Hf₀.₃₆Al₀.₂₉Zr₀.₂₃Si₀.₁₂O₁.₅₆₅N₀.₁₉₃ glass; r2SCAN with HSE06's shift (remark: a learned potential made the glass); calculated Tauc optical gap: 4.54 eV; n(633 nm): 2.021